Calculated properties

| Compound | Symmetry | System | Method | Result |
|---|---|---|---|---|
| Ru2MoW | Cmmm, orthorhombic | on the lattice of WMoPt2 | OFR2 | DOS within ~0.2 eV of EF 1.208 states/eV per atom; mean magnitude of the group velocity on the Fermi surface 4.377 10⁵ m/s |
| Cu5Sn2 | P4/mmm | - | WC | DOS within ~0.2 eV of EF 0.309 states/eV per atom |
| TiNb2C3 | Immm, orthorhombic | - | SOGGA | DOS within ~0.2 eV of EF 0.324 states/eV per atom |
| TaCoGe | P4/nmm | +1.5% uniaxial strain along [001] | HSE06 | DOS within ~0.2 eV of EF 0.285 states/eV per atom; E_strained − E_unstrained 3.110 meV/atom; stress along the uniaxial loading direction (positive for tension) 4.559 GPa |
| GaNi2La2 | Immm, orthorhombic | - | HSE06 | DOS within ~0.2 eV of EF 0.512 states/eV per atom |
| Pt2Ni2CuRu3 | Fmmm | -2% biaxial strain in the (001) plane | HSE06 | DOS within ~0.2 eV of EF 0.673 states/eV per atom; E_strained − E_unstrained 12.69 meV/atom; average of the two in-plane principal stresses (tension taken as positive) -8.416 GPa |
| RuAg | P4/mmm | - | PBEsol | DOS within ~0.2 eV of EF 1.366 states/eV per atom; mean magnitude of the group velocity on the Fermi surface 3.763 10⁵ m/s; VRH shear modulus G 62.02 GPa; Young's modulus (Voigt–Reuss–Hill average) 169.1 GPa; C11 318.4 GPa; C12 197.7 GPa |
| Heusler MgNi2In | Fm-3m | - | TM | DOS within ~0.2 eV of EF 0.600 states/eV per atom; mean magnitude of the group velocity on the Fermi surface 5.639 10⁵ m/s |
| TaMgSb | P4/nmm, tetragonal | - | PBEsol | DOS within ~0.2 eV of EF 0.749 states/eV per atom; Drude ħω_p (rms average over x, y and z) 3.336 eV; bare in-plane plasma frequency ωp,ab 3.825 eV; c-axis Drude plasma frequency 2.031 eV; directionally averaged resistivity–mean free path product 14.95 10⁻¹⁶ Ω m²; in-plane ρ0 × λ (⊥ c) 11.74 10⁻¹⁶ Ω m² |
| GaIr2Hf | I4/mmm, tetragonal | -2.4% biaxial strain in the (001) plane | TM | DOS within ~0.2 eV of EF 0.297 states/eV per atom; mean magnitude of the group velocity on the Fermi surface 7.783 10⁵ m/s |
| AuPdCaP2 | I-4m2, tetragonal | - | LDA | DOS within ~0.2 eV of EF 0.242 states/eV per atom |
| PdGeTe | Pmn2_1, orthorhombic | - | HSE06 | DOS within ~0.2 eV of EF 0.262 states/eV per atom |